When adsorbed Ru(acac)2(CO)2 → adsorbed Ru(acac)(CO)2 + adsorbed acac on Ru(0001) pre-covered by O at 5.0 nm⁻² (1.59 nm² cell, acac: acetylacetonate) is calculated with rev-vdW-DF2 (remark: this method missed its lab check on clean surfaces' barriers; a lower path may have been missed; DFT didn't follow the whole path), the ETS − EIS, with the adsorbed reactant as initial state is 0.66 eV.

When Mo((CH3)3CN)2(N(CH3)2)2* dissociating to Mo((CH3)3CN)2(CH3NCH2)(N(CH3)2)* + H* on Mo(321) with θ(B) = 16.2 nm⁻² (slab area 1.67 × 10⁻¹⁴ cm² per cell) is calculated with rev-vdW-DF2 (remark: this method missed its lab check on clean surfaces' barriers; an adsorbed state may be short-lived; the barrier may be far too high, as the path may not begin at the reactant's lowest pose; only an estimate, as no saddle converged), the ETS − EIS, with the adsorbed reactant as initial state is 1.52 eV.

When the reaction Hf(NH3)Br* → Hf(HBr)(NH2)* on Hf/N-terminated HfN(100) is calculated with optB88-vdW//rev-vdW-DF2 (remark: the same calculation in rev-vdW-DF2 missed its lab check; the path's real top is probably higher; only an estimate, as no saddle converged; a reactant or product has no intact minimum), the ETS − EIS, with the adsorbed reactant as initial state is 1.72 eV.

We ran r2SCAN+rVV10//rev-vdW-DF2 on the reaction Rh(hfac)(CO)2* → Rh(CO)2* + hfac* on Rh(211) precovered with 4.5 Si per nm² (1.78 nm² cell, hfac: hexafluoroacetylacetonate) (remark: the same calculation in rev-vdW-DF2 missed its lab check on clean surfaces' barriers; DFT didn't follow the whole path; the slab's lower magnetic state isn't used) and found that its ETS − EIS, with the adsorbed reactant as initial state is 0.54 eV and its TS energy vs. gas-phase reactant is -3.79 eV.

When the reaction Ni(cyclo[C(CHCH3)CHCHCHCH])* → Ni* + cyclo[C(CHCH3)CHCHCHCH]* on Al-terminated NiAl(100) is calculated with RPBE//rev-vdW-DF2 (remark: the saddle is mainly another motion than the bond's breaking), the ETS − EIS, with the adsorbed reactant as initial state is 0.55 eV.

When the fragmentation of adsorbed CH3NH into CH3 and NH adspecies on Al-terminated Ni2Al3(10-11) is calculated with r2SCAN+rVV10//rev-vdW-DF2 (remark: the same calculation in rev-vdW-DF2 missed its lab check), the ETS − EIS, with the adsorbed reactant as initial state is 2.34 eV.

We ran r2SCAN+rVV10//rev-vdW-DF2 on CHC(CH)N* → CHCCH* + N* on Co/Si-terminated CoSi2(110) (remark: the same calculation in rev-vdW-DF2 missed its lab check; the surface itself rearranges) and found that its ETS − EIS, with the adsorbed reactant as initial state is 1.96 eV.

When the decomposition of adsorbed CCHCHCHC into adsorbed CHCHCHC and adsorbed C on Al/Cu-terminated θ-CuAl2(101) is calculated with RPBE//rev-vdW-DF2 (remark: the surface itself rearranges), the ETS − EIS, with the adsorbed reactant as initial state is 0.96 eV.

When the reaction Al(N(CH3)2)I* → AlI* + N(CH3)2* on Al/Cu-terminated η2-CuAl(001) (axes b < c < a) is calculated with rev-vdW-DF2 (remark: this method missed its lab check; a lower path, on which other bonds change too, may exist), the ETS − EIS, with the adsorbed reactant as initial state is 1.23 eV.

When CH3CH2OH(ads) → CH3CH2O(ads) + H(ads) on Ir(111) at a Cl precoverage of 7.8 nm⁻² (slab area 1.03 × 10⁻¹⁴ cm² per cell) is calculated with optB88-vdW//rev-vdW-DF2 (remark: the same calculation in rev-vdW-DF2 missed its lab check on clean surfaces' barriers; the layer rearranges into a higher form than its reference, and a lower one may exist; the search may have missed a lower arrangement of the layer), the ETS − EIS, with the adsorbed reactant as initial state is 1.40 eV, the reverse barrier height, Eb,rev, from products at infinite separation on the surface is 0.46 eV, the TS energy vs. gas-phase reactant is 0.60 eV and the coverage-induced shift of the transition-state energy from its clean-surface value, both relative to the gas phase is 0.67 eV.

We ran RPBE//rev-vdW-DF2 on the elementary step SiI2OC(CH3)(CHC(CH3)(O))(ads) → SiIOC(CH3)(CHC(CH3)(O))(ads) + I(ads) on NiSi(010) with Ni/Si termination, indexed with axes b < a < c (remark: the barrier may be too low, as DFT didn't follow the whole path; may include a sideways shift of the top layer, which this method favours) and found that its ETS − EIS, with the adsorbed reactant as initial state is 0.62 eV.

When Br atom transfer from adsorbed CH3Br to the Si-terminated Mo5Si3(110) surface, leaving CH3* is calculated with r2SCAN+rVV10//rev-vdW-DF2 (remark: the same calculation in rev-vdW-DF2 missed its lab check), the ETS − EIS, with the adsorbed reactant as initial state is 0.28 eV and the TS energy vs. gas-phase reactant is -0.41 eV.